scalar-relativistic r2SCAN predicts that an isolated pair of neutral Mn and Rh atoms (lowest electronic state found, positive if the Rh end is positive) has a dipole moment (0.6 Å apart) of -1.35 D, a dipole moment (0.7 Å apart) of -1.03 D, a dipole moment (0.8 Å apart) of -1.01 D, a dipole moment (0.9 Å apart) of -0.99 D, a dipole moment (1 Å apart) of -1.08 D and a dipole moment (1.1 Å apart) of -0.32 D. r2SCAN with HSE06 band edges gives I_{Si} in diamond cubic Si (at the chemical-potential limit giving the lowest formation energy, Δμ(I) = -1.06 eV, Δμ(Si) = 0 eV (elemental references)) (remark: not converged with the cell's size; the defect may not keep this charge in a larger cell; not checked against measurements) a formation energy with Fermi level at valence band top (charge -1) of 6.69 eV. optB88-vdW//rev-vdW-DF2 gives the reaction Ir(MeCp)(chd)* → Ir(cyclo[CH2CHCHCHCHCH])(MeCp)* + H* on Ir(111) precovered with 7.4 O per nm² (1.61 nm² cell, chd: 1,3-cyclohexadiene) (remark: the same calculation in rev-vdW-DF2 missed its lab check on clean surfaces' barriers; an adsorbed state may be short-lived) an activation barrier from the adsorbed reactant of 0.32 eV. r2SCAN+rVV10 gives boron-doped wurtzite AlN (8.33% of cation sites) (film orientation (0001), +3% biaxial strain, single quasi-random Al44B4N48 supercell, lowest unconstrained path located for switching 48 formula units) a volume per cation site (at the transition state) of 20.99 Å³, a c/a ratio (at the transition state) of 1.546 and a calculated band gap (at the transition state) of 3.99 eV. r2SCAN+rVV10 predicts that a free-standing (110) film of 12 cation layers cut from tetragonal (P42/nmc) HfO2 (indexed on a 3.6 × 3.6 × 5.2 Å cell, bare) (remark: not checked against measurements; it may have no barrier to the lower form; only metastable; the k-mesh can miss a band edge) has an electron affinity (from the bulk band edge, mean of both faces) of 3.07 eV. r2SCAN-D4//PBE0-D3(BJ) predicts that the gas-phase reaction Ba(OMe)2 → BaH(OMe) + HCHO (remark: not checked against measurements) has a reaction enthalpy at 298 K of 259.9 kJ/mol. DD-r2SCAN predicts that the Ge_{Ga}-V_{O} associate in monoclinic Ga2O3 (lowest-energy configuration for each charge state) (remark: not checked against measurements) has a lowest principal value of the elastic dipole (positive if it expands the crystal) (charge +1, Fermi level at the valence band top) of -12.0 eV, a middle principal value of the elastic dipole (positive if it expands the crystal) (charge +1, Fermi level at the valence band top) of -3.4 eV and a highest principal value of the elastic dipole (positive if it expands the crystal) (charge +1, Fermi level at the valence band top) of 1.5 eV. r2SCAN+rVV10 gives a free-standing (100) film of 7 cation layers cut from polar orthorhombic (Pca21) Hf0.5Zr0.5O2 (polar axis c, Hf and Zr in alternate planes, bare) (remark: the same calculation in HSE06 missed its lab check; the k-mesh can miss a band edge) an ionisation energy (from the bulk band edge, polarization's positive face) of 7.78 eV and an ionisation energy (from the bulk band edge, polarization's negative face) of 8.02 eV. a collision-limit estimate on CCSD(T)//PBE0-D3(BJ) with Lindemann falloff predicts that the gas-phase reaction CHCCHCHCCH → CHCCHCHCC + H (remark: not checked against measurements) has a log10 of an upper bound on the rate constant in s⁻¹ (300 °C, in 100 Pa of N2) of -32.1. ωB97M-V//ωB97X-D3(BJ) predicts that the gas-phase dissociation GaCl3(PMe3)⁺ → GaCl2(PMe3)⁺ + Cl (remark: not checked against measurements) has a dissociation energy at 0 K of 1.36 eV. ωB97M-V//ωB97X-D3(BJ) gives the gas-phase dissociative electron attachment e⁻ + Ru(allyl)(CO) → Ru(CO)⁻ + allyl (remark: not checked against measurements) a thermochemical threshold energy at 0 K of 1.93 eV. DFT-r2SCAN gives a free-standing (110) slab, 0.68 nm thick, of MoSi2 in I4/mmm (3 atomic layers thick, top surface covered by an ordered hydrogen overlayer at 5.6 atoms nm⁻², T = 300 K, current ∥ [1-10]) (remark: not checked against measurements) a ballistic conductance per width of 3.17 G₀/nm, a ballistic conductance per cross-sectional area of 0.362 ×10¹⁵ S/m², a ratio to the bulk's ballistic conductance per area of 3.22, a ratio to the bulk's conductivity (at the same constant relaxation time) of 2.45 and a ratio to the clean film's ballistic conductance (along the same crystal direction) of 0.555.